Computed values

Task: estimate the DFT-r2SCAN result for nitrogen replacing O at the (101) twin boundary in monoclinic HfO2 (most stable site, charge -1, one solute atom per 0.82 nm²) (remark: no finite-size charge correction).
Answer: solute-to-nearest-Hf distance for the N solute 2.09 Å, solute-to-nearest-O distance for the N solute 2.62 Å, Bader charge on the N solute atom -1.79 e and nitrogen solute atomic volume from Voronoi analysis 13.2 Å³

Task: estimate the PBEsol ΔSCF on r²SCAN+rVV10 geometries result for an N atom (bonded to 2 C and Ti) of intact adsorbed Ti(NMe2)4 on adsorbate-free W(110) (adsorbed at an areal density of 0.88/nm²) (remark: its lab check passed, but had no case like this; at best metastable, as a reacted form is lower; the hole is probably overscreened in this small cell; a charge-transfer final state, so the main line may lie higher).
Answer: N 1s core-level binding energy (CLBE, Fermi-level reference, aligned to one measured peak) 398.10 eV

Q: What does HISS give for the Y-vacancy pair (Y_{Al}–V_{O}) in α-Al2O3 (space group R-3c, No. 167) (total magnetic moment 0 μB for q = 0 and 1 μB for q = -1) (remark: such values missed their lab check)?
A: The structural relaxation energy of the q = 0 state from the atomic positions of the q = -1 state is 1.31 eV, the electron–phonon coupling strength (Huang–Rhys factor) in charge state 0, from the geometry of charge state -1 is 23, the ħω_eff, charge state q = 0, along the 0/-1 configuration coordinate is 47 meV, the structural relaxation energy of the q = -1 state from the atomic positions of the q = 0 state is 1.35 eV, the electron–phonon coupling strength (Huang–Rhys factor) in charge state -1, from the geometry of charge state 0 is 24 and the ħω_eff, charge state q = -1, along the 0/-1 configuration coordinate is 48 meV.

Task: estimate the r²SCAN with semicore states result for an O atom (bonded to 3 In at 2.01 to 2.19 Å) in amorphous indium gallium zinc oxide with an atomic ratio of In:Ga:Zn = 3:1:1 (non-defective cell, melt-quench realization 8) (remark: such values missed their lab check; a learned potential made the glass).
Answer: ¹⁷O quadrupolar coupling constant C_Q 6.23 MHz

Task: estimate the r²SCAN with HSE06 band edges result for an Au-on-Cd substitution (Au_{Cd}) in hawleyite (CdS) (under the most favourable growth conditions for the dopant, Δμ_Au = -0.08 eV and Δμ_Cd = -1.44 eV relative to the elemental phases) (remark: an unsure finite-size correction; not checked against measurements).
Answer: formation energy (charge +3, Fermi level at VBM) 1.20 eV

Q: What does HSE06 on r²SCAN geometries give for interstitial Cu at the Al core of the 30° Shockley partial in AlSb (space group F-43m) (Burgers vector 1/6⟨112⟩, line along ⟨110⟩, glide plane (111), core structure: glide set, with its core atoms paired along the line, one defect per 17.5 Å of line) (remark: the same calculation in r2SCAN missed its lab check in Si; includes the potential of a charged line, which depends on the cell)?
A: The segregation energy to the dislocation with E_F at VBM + 0.28 eV, sign chosen so that positive means attraction is 0.48 eV and the segregation energy to the dislocation with E_F at VBM + 1.35 eV, sign chosen so that positive means attraction is 0.27 eV.

Q: What does r²SCAN+rVV10 with HSE06 band edges give for a C-on-Mg substitution (C_{Mg}) in tetragonal MgZnSe2 (space group P-4m2, No. 115) (ordered compound, μ_i set to the pure elements) (remark: not checked against measurements)?
A: The defect formation energy at mid-gap is 7.80 eV and the q minimizing the formation energy E_f(q) at E_F = E_g/2 above the VBM is 0.00 e.

Task: estimate the r²SCAN+rVV10 result for Bi cluster with 6 atoms on a free-standing MoS2 single layer containing V_S at one in 16 top S sites (most stable structure located, not reacted with the substrate) (remark: this method missed its lab check).
Answer: per-atom atomisation energy of the adsorbed cluster into gas-phase atoms, leaving the clean slab 2.36 eV

Task: estimate the binary-encounter-Bethe (BEB) theory on G0W0 levels//ωB97X-D3(BJ) result for gaseous Te(CF3) (name: (trifluoromethyl)tellurium) (remark: not checked against measurements).
Answer: electron-impact total ionization cross section (TICS) at 10 eV 0.191 Å², electron-impact total ionization cross section (TICS) at 12 eV 0.816 Å², electron-impact total ionization cross section (TICS) at 15 eV 1.85 Å², electron-impact total ionization cross section (TICS) at 20 eV 3.54 Å², electron-impact total ionization cross section (TICS) at 30 eV 6.39 Å² and electron-impact total ionization cross section (TICS) at 50 eV 8.86 Å²

Q: What does DFT-r2SCAN give for a Zn atom (bonded to 4 O; 2.56 Å from the defect) at interstitial H (charge -1; as a hydroxyl; nearest metals Zn at 2.6 Å, Zn at 2.6 Å, In at 2.7 Å, In at 2.7 Å and Zn at 3.0 Å) in non-crystalline In-Zn oxide of metal composition In:Zn = 1:1 (remark: not checked against measurements; a learned potential made the glass; it may ionize in a larger cell; metals trap two of the electrons, and in HSE06 such forms are almost never as stable as charge +1; includes a lasting rearrangement of the glass; without the cell's charged background, about 0.2 eV higher per unit of positive charge; with the core hole its sign may differ)?
A: The Zn 1s XPS binding energy shift (initial-state approximation) referenced to the mean of all Zn sites in the defect-free film is 0.36 eV and the initial-state Zn 1s core-level binding energy shift relative to the same atom in the defect-free structure is 0.26 eV.

Q: What does DD-RSH-CAM give for the Pt interstitial (Pt_{i}) in cristobalite-like GeSe2 (space group I-42d, No. 122) (remark: a lower state may be missing; spin-orbit coupling matters here, and is left out; less sure for a partly filled d or f shell; a charge may not be stable; this method missed its lab check)?
A: The (2-/4-) CTL above the VBM is 2.77 eV and the (2-/4-) CTL below the CBM is 0.08 eV.

Task: estimate the r²SCAN+rVV10 result for fluorinated rutile GeO2(110), with 5.6 terminal F and 5.6 bridging F per nm² (1.07 nm² cell) (remark: sensitive to the slab's thickness).
Answer: E_VBM − E_vac for the upper half of the slab -9.72 eV and vacuum-referenced CBM projected on the upper half of the slab -6.94 eV

Q: What does r²SCAN+rVV10 on rev-vdW-DF2 geometries give for an ordered monolayer of the phosphonic acid C2H7O3P (R-PO(OH)2 → RPO3H* + ½ H2, R = ethyl) on bare Rh(111) substrate (3.22 × 10¹⁴ molecules/cm², 1 per cell) (remark: not checked against measurements)?
A: The energy of reaction per attached molecule starting from the unfunctionalised substrate and the gas (negative if downhill) is -1.87 eV and the work function of the unfunctionalized surface is 5.25 eV.

Q: What does LAK on r²SCAN geometries give for an O atom (bonded to 2 In and 1 Ga at 1.82 to 2.23 Å) in non-crystalline In-Ga oxide of metal composition In:Ga = 1:1 (non-defective cell, melt-quench realization 7) (remark: such values missed their lab check; a learned potential made the glass; the sign means little, as η is near 1)?
A: The ¹⁷O quadrupolar coupling constant C_Q is -4.94 MHz.

Q: What does DFT-HSE06 give for the F-P pair (F_{N}–P_{N}) in alpha-GaN (charge +1, spin 1/2, about C1 symmetry, nucleus: Ga with 4 N at 1.93 to 1.95 Å, 5.17 Å from the atom with the most spin) (remark: this charge is never the stable one; the isotropic part lacks core polarization)?
A: The isotropic hyperfine parameter a(⁶⁹Ga) is 45.6 MHz and the axial hyperfine coupling constant b of ⁶⁹Ga (with A∥ = a + 2b) is 2.96 MHz.

Q: What does r²SCAN-D4/SMD//B3LYP-D4 give for Si–N bond rupture upon HCl attack on the silicon nitride model compound Si(NH2)3-NH2 in aqueous media (reactants plus 3 explicit H2O, preformed etchant complex conc. 1 M, direct non-adduct route) (remark: this method missed its lab check)?
A: The Gibbs free energy of the product complex relative to the separated reactants at 25 °C is -63.0 kJ mol⁻¹.